Simulation summary

Q: What does DFT-PBEsol give for SrPdSn3 in I4mm?
A: The energy of formation is -0.63 eV per atom.

Q: What does DFT-HSE06 give for tetragonal Ni2P in No. 140 (remark: doubtful: it includes the strain energy of another functional's geometry)?
A: The energy of formation is -0.34 eV per atom.
In experiments on Ni2P (P-62m), the formation enthalpy is -44 kcal/mol (298 K).

Q: What does DFT-HSE06 give for ZnAs2 in P-3m1 (remark: doubtful: it includes the strain energy of another functional's geometry)?
A: The energy of formation is 0.12 eV per atom.
Measurements on ZnAs2 (P21/c) find a formation enthalpy of -41.8 kJ/mol (single crystal, 298.15 K).

Task: estimate the DFT-HSE06 result for tetragonal BiLuO4 in No. 141.
Answer: energy of formation -1.85 eV per atom

Task: estimate the r2SCAN+rVV10 result for orthorhombic PdNi2PtLa4 in No. 25.
Answer: energy of formation -0.63 eV per atom

Task: estimate the DFT-PBEsol result for tetragonal Sr3Ge2O7 in No. 139.
Answer: energy of formation -2.47 eV per atom

Task: estimate the DFT-PBEsol result for tetragonal Pd2BaSb2 in No. 139.
Answer: energy of formation -0.80 eV per atom

Task: estimate the vdW-DF result for triclinic C11H20N2O3 in No. 1 (remark: doubtful: it includes the strain energy of another functional's geometry).
Answer: energy of formation -0.35 eV per atom